crystal, case, functional, remark, dissociation energy at 0 K [eV]
the gas-phase dissociation CF3CH=CHF⁺ → CF3 + CHF=CH⁺ (rearranged), "parent molecule: (E)-1,3,3,3-tetrafluoropropene", ωB97M-V//ωB97X-D3(BJ), not checked against measurements, 2.68
gas-phase dissociation MoCl5(OMe2)⁺ → MoCl4(OMe2)⁺ + Cl, -, ωB97M-V//ωB97X-D3(BJ), not checked against measurements; far from the other functionals, 1.04
the gas-phase dissociation CHCl2I⁻ (in loosely held pieces) → CCl2I⁻ + H, -, ωB97M-V//ωB97X-D3(BJ), not checked against measurements, 3.30
the gas-phase dissociation MgH(OH)⁻ → Mg(OH)⁻ + H, -, ωB97M-V//ωB97X-D3(BJ), not checked against measurements, 1.94